DFT results

| compound | space group | theory | energy relative to the R3m phase [meV per atom] |
|---|---|---|---|
| 3C-SiC | F-43m, No. 216 | r²SCAN+D4 | -0.56 |